{"compound": "Mn-Co-Pt compound Mn6Co5Pt", "space_group": "Immm, No. 71", "system": "(001)-oriented surface, 12.1 Å thin film", "method": "HSE06", "calculated band gap [eV]": 0.00}